DFT results

DFT-r2SCAN predicts that an O atom (bonded to 3 In; 3.74 Å from the defect) at interstitial H (charge -1; as a hydroxyl; nearest metals In at 2.3 Å, Zn at 2.4 Å, In at 2.5 Å, Zn at 2.5 Å and In at 2.7 Å) in amorphous In-Ga-Zn-O (In:Ga:Zn = 4:1:1) (remark: not checked against measurements; a learned potential made the glass; it may ionize in a larger cell; metals trap two of the electrons, and in HSE06 such forms are almost never as stable as charge +1; without the cell's charged background, about 0.2 eV higher per unit of positive charge; with the core hole its sign may differ) has an initial-state O 1s binding-energy shift (relative to its element's mean in the defect-free film) of -0.75 eV and an initial-state O 1s binding-energy shift (relative to the same atom without the defect) of 0.04 eV.
harmonic transition-state theory on RPBE//rev-vdW-DF2 predicts that the elementary step HCOO* + * → CO₂* + H* on Mo(321) has a log10 of the forward rate constant in s⁻¹ (200 °C) of 1.6, a log10 of the forward rate constant in s⁻¹ (300 °C) of 3.6, a log10 of the forward rate constant in s⁻¹ (400 °C) of 4.9 and a log10 of the backward rate constant in s⁻¹ (300 °C, per site at unit coverages) of 2.5.
DFT-HSE06 gives C incorporated on the Ge sublattice in cristobalite-like germanium diselenide (I4̄2d) (with the pure elements as reservoirs) (remark: not checked against measurements) a formation energy with Fermi level in mid gap of 3.31 eV, a most stable charge with Fermi level in mid gap of 0.00 e, a formation energy with Fermi level at valence band top (charge 0) of 3.31 eV and a formation energy with Fermi level at valence band top (charge -2) of 7.63 eV.
DFT-r2SCAN gives SiC (polytype 3C, space group F-43m, dopant Sb, C-site dopant occupancy 3.7%, concentration 1.8×10²¹ cm⁻³) (periodic array of neutral dopants, at the undoped r2SCAN lattice, no spin-orbit coupling) (remark: the same calculation in HSE06 missed its lab check) a calculated change in the band gap (undoped host with as many electrons in jellium) of -0.016 eV, an optical effective mass (undoped host with as many electrons in jellium) of 0.380 m_e and a unscreened plasma energy (undoped host with as many electrons in jellium) of 2.55 eV.